Compound & Space group & Functional & Colour CIELAB (L*) & Colour CIELAB (a*) & Colour CIELAB (b*) & Colour CIELAB (C*) \\
\hline
Al5Pd3Y2 & Ibam & r2SCAN & 76 & 0.00 & 7 & 7 \\
Ba5Se4Br & Immm & r2SCAN+rVV10 & 38 & -2 & -10 & 11 \\